Computed values

TaF2(NH2) + F⁻ channel of DEA to gaseous TaF3(NH2)
functional: ωB97M-V//ωB97X-D3(BJ)
remark: not checked against measurements
reaction threshold energy from thermochemistry at 0 K: 2.39 eV

Cl⁻ + Si(SiH3)Cl⁺ ion-pair channel of gas-phase Si(SiH3)Cl2 under electron impact
functional: PBE0-D3(BJ)//ωB97X-D3(BJ)
remark: not checked against measurements
reaction threshold energy from thermochemistry at 0 K: 8.24 eV

gas-phase dissociative electron attachment e⁻ + MoCl3(OiPr) → MoCl2(OiPr)⁻ + Cl
functional: r2SCAN-D4//ωB97X-D3(BJ)
remark: not checked against measurements
reaction threshold energy from thermochemistry at 0 K: 2.06 eV

MoI⁺ + I + 2e⁻ channel in electron ionization of gaseous MoI2
functional: B2GP-PLYP-D3(BJ)//ωB97X-D3(BJ)
remark: not checked against measurements; includes a large, rough spin-orbit shift
reaction threshold energy from thermochemistry at 0 K: 10.42 eV

the gas-phase dissociative electron attachment e⁻ + AlMe3(OMe2) → AlMe2(OMe2) + CH3⁻
functional: r2SCAN-D4//ωB97X-D3(BJ)
remark: not checked against measurements
reaction threshold energy from thermochemistry at 0 K: 3.52 eV

the gas-phase dissociative electron attachment e⁻ + MoMe(CO)3 → Mo(CO)3 + CH3⁻
functional: PBE0-D3(BJ)//ωB97X-D3(BJ)
remark: not checked against measurements
reaction threshold energy from thermochemistry at 0 K: 1.74 eV

the gas-phase ion-pair formation e⁻ + RhBr(CO)2 → RhBr(CO)⁻ + CO⁺ + e⁻
functional: B2GP-PLYP-D3(BJ)//ωB97X-D3(BJ)
remark: not checked against measurements
reaction threshold energy from thermochemistry at 0 K: 13.02 eV

the gas-phase dissociative ionization e⁻ + Pt(PF3) → Pt + PF3⁺ + 2 e⁻
functional: PBE0-D3(BJ)//ωB97X-D3(BJ)
remark: not checked against measurements; includes a large, rough spin-orbit shift; a ground state's spin is unsure
reaction threshold energy from thermochemistry at 0 K: 14.08 eV